First-principles data

BaNiAuP in P4/nmm, No. 129 by r²SCAN => Re(ε) at 633 nm -1.5, imaginary permittivity ε″ at 633 nm 8.9
Ba6Pt3Au in P21/m by r²SCAN => ρλ along the worst axis 65.2 ×10⁻¹⁶ Ω m²